First-principles data

monoclinic zirconium oxide, H-Y pair (Hᵢ–Y_Zr), charge -1, spin 1/2, about C1 symmetry, nucleus: Zr with 7 O at 2.05 to 2.29 Å, 5.7 Å from the atom with the most spin; DD-PBE0 on HSE06 geometries (remark: hardly checked against measurements for such a metal; this charge is never the stable one; the orbital term is left out, and may be large; the isotropic part lacks core polarization); ⁹¹Zr anisotropic hyperfine coupling constant b (A∥ = a + 2b): 0.41 MHz